{"formula": "orthorhombic Sr5Cu3", "sg": "Fmmm, #69", "case": "zinc substitutional on copper (8-fold site), 1 in every 12 substituted", "xc": "PBEsol", "D(E) averaged from about 0.4 eV below to about 0.4 eV above EF [states/eV per atom]": 0.709}
{"formula": "cubic Y3Ni6Al2", "sg": "Im-3m, #229", "case": "tin substitutional on aluminum, 1 in every 8 substituted", "xc": "r2SCAN", "D(E) averaged from about 0.4 eV below to about 0.4 eV above EF [states/eV per atom]": 0.626}
{"formula": "Ca3Mg7Zn4", "sg": "C2/m", "case": "Cd substituting for Mg (3-fold site), 1 in 21", "xc": "PBEsol+D3(BJ)", "D(E) averaged from about 0.4 eV below to about 0.4 eV above EF [states/eV per atom]": 0.556}
{"formula": "rhombohedral CuCo3Ni2S8", "sg": "R3m, #160", "xc": "PBEsol", "D(E) averaged from about 0.4 eV below to about 0.4 eV above EF [states/eV per atom]": 0.490}
{"formula": "NbWMo2", "sg": "P4/mmm", "case": "neutral W vacancy, 32-atom cell", "xc": "r2SCAN", "D(E) averaged from about 0.4 eV below to about 0.4 eV above EF [states/eV per atom]": 0.638}
{"formula": "Co3Ni5", "sg": "P2/m", "case": "neutral C interstitial, 32-atom cell", "xc": "HSE12", "remark": "doubtful: the cells may be in different spin or electronic states, so their differences needn't come from the stated change", "D(E) averaged from about 0.4 eV below to about 0.4 eV above EF [states/eV per atom]": 0.215, "degree of spin polarisation around EF [%]": -5.81, "net spin magnetization integrated over the cell [Bohr magnetons]": 39.24, "largest single-site spin moment (m_max) [Bohr magnetons]": 2.260}
{"formula": "tetragonal MgZr6Al", "sg": "P4/mmm, #123", "case": "gallium substitutional on aluminum, 1 in every 4 substituted", "xc": "r2SCAN", "D(E) averaged from about 0.4 eV below to about 0.4 eV above EF [states/eV per atom]": 0.883}
{"formula": "Nb3Cu", "sg": "P4/nmm", "case": "neutral Nb vacancy (next to 1 Cu and 13 Nb), 32-atom cell", "xc": "HSE06", "D(E) averaged from about 0.4 eV below to about 0.4 eV above EF [states/eV per atom]": 0.698}